| Compound | Space group | Theory | Formation energy per atom [eV atom⁻¹] |
|---|---|---|---|
| Y3NiAlO7 | P63 | r2SCAN+U | -3.34 |
| orthorhombic Hf2RuGe2 | Cmmm | DFT-r2SCAN | -0.39 |
| LaSc7In8F48 | R-3 | r2SCAN0 | -3.65 |
| rhombohedral LuAg3Sb2S6 | R3 | r2SCAN+rVV10 | -0.61 |
| Ag2GeTe2S | Cmc21 | HSE06+D3 | -0.09 |
| tetragonal Ag5ScIn4Se10 | I-42d | r2SCAN+rVV10 | -0.61 |
| tetragonal ordered Sn0.1Ge0.9 | I-4 | r2SCAN+rVV10 | 0.02 |
| YPO4 | P21/c | DFT-r2SCAN | -3.27 |
| monoclinic Cs3Be2AsS2 | C2/m | HSE06+D3 | -0.97 |
| tetragonal KBiWMoO8 | I-4 | r2SCAN+rVV10 | -2.13 |
| hexagonal Mo13N24 | P-6m2 | DFT-r2SCAN | -0.41 |
| Ag5Fe4Ga3Se12 | I-4 | DFT-r2SCAN | -0.41 |